Within PBEsol, V₂PtAuNi₈ [No. 115] is found to have a formation energy of -0.14 eV/atom.
Mn₁₃Sn₃ [No. 221] was studied in PET-OMat-S (machine-learned potential), where its formation energy equals 0.12 eV/atom.
La₆TiNbBi₁₀ [No. 162] was studied in PET-OMAD-S (machine-learned potential), where its formation energy equals -0.72 eV/atom.
CoPtPd2Si4 [Pm] was studied in vdW-DF-cx (remark: doubtful: it includes the strain energy of another functional's geometry), where its formation energy equals -0.61 eV/atom.